Simulation summary

We ran SevenNet-l3i5 (machine-learned potential) on CsCl-type CsBr (Pm-3m) and found that its mean atomic volume is 42.4 A^3/atom.

We ran PBE on Ta2WMoS8 (Pmm2, no. 25) and found that its mean density of states in a window of roughly ±0.4 eV centred on EF is 0.330 states/eV per atom.